First-principles data

According to GGA-PBEsol, Ni3Zn in Pm-3m, #221 has a mass density of 9.206 g/cm^3, a mean nearest-neighbor separation of 2.488 angstrom, an a of 3.518 angstrom and a mean distance d_avg of the 12 nearest atoms from the Zn site of 2.488 angstrom.